Calculated properties

Pt2Ni3Al5 (space group P2/m, No. 10)
functional: r2SCAN
DOS within ~0.2 eV of EF: 0.340 states/eV per atom

tantalum diarsenide, slab cut parallel to the (101) plane, approximately 10 Å thick, with Ge on the outermost As sites
functional: PBEsol
calculated electronic band gap: 0.00 eV